formula & symmetry & theory & lowest Γ-point phonon frequency excluding acoustic modes (imaginary reported as negative) [cm⁻¹] \\
\hline
Ge3Si & P-4m2 & PBEsol & 80.50 \\
La4Ga2N & I4/mmm & PBEsol & 39.30 \\
SrInZn$_{2}$Ga & Imm2, No. 44 & PET-OMAD-S (machine-learned potential) & 76.25 \\
Mg$_{3}$AuAg$_{2}$ & P4/mmm, No. 123 & EAM (force field) & 79.28 \\